{"formula": "MgPt2Zn2Ga2", "sg": "R-3m", "xc": "PBEsol", "formation energy [eV atom⁻¹]": -0.53}
{"formula": "AgCdSn", "sg": "I4mm", "xc": "BEEF-vdW", "formation energy [eV atom⁻¹]": 0.03}
{"formula": "HfCo2In", "sg": "Fm-3m", "xc": "r2SCAN", "formation energy [eV atom⁻¹]": -0.27}
{"formula": "CdRb2O2", "sg": "I4/mmm", "xc": "r2SCAN", "formation energy [eV atom⁻¹]": -1.21}